Simulation summary

ordered RbBr0.2Cl0.8 (space group C2/m, #12) was studied in r2SCAN+SOC, where its valence spin splitting equals 0.00 meV, its valence spin splitting coefficient α equals 0.00 eV Å, its conduction spin splitting equals 0.00 meV and its conduction spin splitting coefficient α equals 0.00 eV Å.
Within r2SCAN+SOC, cesium zinc chloride (Cs3ZnCl5) (space group I4/mcm, #140) is found to have a valence spin splitting of 0.00 meV, a valence spin splitting coefficient α of 0.00 eV Å, a conduction spin splitting of 0.00 meV and a conduction spin splitting coefficient α of 0.00 eV Å.
Within r2SCAN+SOC, Zr2Ni2AlBi intermetallic (space group I-42d, #122) is found to have a valence spin splitting of 12 meV, a conduction spin splitting of 12 meV and a conduction spin splitting coefficient α of 0.27 eV Å.
Na2LaBiTe4 (space group P2/m) was studied in r2SCAN+SOC, where its valence spin splitting equals 0.00 meV, its valence spin splitting coefficient α equals 0.00 eV Å, its conduction spin splitting equals 0.00 meV and its conduction spin splitting coefficient α equals 0.00 eV Å.
Within r2SCAN+SOC, C10H10F6N2O4 (space group P2_1/c, #14) is found to have a valence spin splitting of 0.00 meV, a valence spin splitting coefficient α of 0.00 eV Å, a conduction spin splitting of 0.00 meV and a conduction spin splitting coefficient α of 0.00 eV Å.
sodium calcium arsenide (NaCaAs) (space group F-43m, #216) was studied in r2SCAN+SOC, where its valence spin splitting equals 0.00 meV and its conduction spin splitting equals 0.00 meV.
Within r2SCAN+SOC, C8H10N14O4 (space group P-1, #2) is found to have a valence spin splitting of 0.00 meV, a valence spin splitting coefficient α of 0.00 eV Å, a conduction spin splitting of 0.00 meV and a conduction spin splitting coefficient α of 0.00 eV Å.
Within r2SCAN+SOC, Ag3Mo3O9(AsO4) (space group P-1, #2) is found to have a valence spin splitting of 0.00 meV, a valence spin splitting coefficient α of 0.00 eV Å, a conduction spin splitting of 0.00 meV and a conduction spin splitting coefficient α of 0.00 eV Å.
cesium strontium cadmium sulfide (Cs2SrCd2S4) (space group C2/m, #12) was studied in r2SCAN+SOC, where its valence spin splitting equals 0.00 meV, its valence spin splitting coefficient α equals 0.00 eV Å, its conduction spin splitting equals 0.00 meV and its conduction spin splitting coefficient α equals 0.00 eV Å.
Within r2SCAN+SOC, KCaPSe4 (space group P21/m) is found to have a valence spin splitting of 0.00 meV, a valence spin splitting coefficient α of 0.00 eV Å, a conduction spin splitting of 0.00 meV and a conduction spin splitting coefficient α of 0.00 eV Å.
RbPbPS4 (space group P2_12_12_1, #19) was studied in r2SCAN+SOC, where its valence spin splitting equals 10 meV, its conduction spin splitting equals 0.00 meV and its conduction spin splitting coefficient α equals 0.15 eV Å.
RaCdOSe (space group P63mc) was studied in r2SCAN+SOC, where its valence spin splitting equals 0.00 meV, its conduction spin splitting equals 5 meV and its conduction spin splitting coefficient α equals 0.33 eV Å.
Within r2SCAN+SOC, Sc3Cu3Sb4 (space group I-43d) is found to have a valence spin splitting of 0.00 meV and a conduction spin splitting of 0.00 meV.
Within r2SCAN+SOC, CsAgSiO3 (space group C2/m, #12) is found to have a valence spin splitting of 0.00 meV, a valence spin splitting coefficient α of 0.00 eV Å, a conduction spin splitting of 0.00 meV and a conduction spin splitting coefficient α of 0.00 eV Å.
lithium calcium tantalum oxide (Li2CaTa2O7) (space group I4/mmm, #139) was studied in r2SCAN+SOC, where its valence spin splitting equals 0.00 meV, its valence spin splitting coefficient α equals 0.00 eV Å, its conduction spin splitting equals 0.00 meV and its conduction spin splitting coefficient α equals 0.00 eV Å.
lithium thioantimonate (space group Pmn2_1, #31) was studied in r2SCAN+SOC, where its valence spin splitting equals 0.00 meV and its conduction spin splitting equals 0.00 meV.
SrGa2Se4 (space group Cccm) was studied in r2SCAN+SOC, where its valence spin splitting equals 0.00 meV, its valence spin splitting coefficient α equals 0.00 eV Å, its conduction spin splitting equals 0.00 meV and its conduction spin splitting coefficient α equals 0.00 eV Å.
La2Be2SiO7 (space group P-42_1m, #113) was studied in r2SCAN+SOC, where its valence spin splitting equals 0.00 meV and its conduction spin splitting equals 13 meV.
Within r2SCAN+SOC, ordered Cs0.5K0.5BrF (space group I4mm, #107) is found to have a valence spin splitting of 0.00 meV and a conduction spin splitting of 0.00 meV.
calcium aluminum boride (CaAl2B28) (space group P1, #1) was studied in r2SCAN+SOC, where its valence spin splitting equals 0.00 meV and its conduction spin splitting equals 0.00 meV.
Rb2CuGeCl5 (space group Cmc2_1, #36) was studied in r2SCAN+SOC, where its valence spin splitting equals 10 meV, its valence spin splitting coefficient α equals 0.23 eV Å and its conduction spin splitting equals 8 meV.
C7H6ClN5 (space group P21/c) was studied in r2SCAN+SOC, where its valence spin splitting equals 0.00 meV, its valence spin splitting coefficient α equals 0.00 eV Å, its conduction spin splitting equals 0.00 meV and its conduction spin splitting coefficient α equals 0.00 eV Å.
GeIrTe (space group P2_1/c, #14) was studied in r2SCAN+SOC, where its valence spin splitting equals 0.00 meV, its valence spin splitting coefficient α equals 0.00 eV Å, its conduction spin splitting equals 0.00 meV and its conduction spin splitting coefficient α equals 0.00 eV Å.
C21H14N2O2 (space group P-1, #2) was studied in r2SCAN+SOC, where its valence spin splitting equals 0.00 meV, its valence spin splitting coefficient α equals 0.00 eV Å, its conduction spin splitting equals 0.00 meV and its conduction spin splitting coefficient α equals 0.00 eV Å.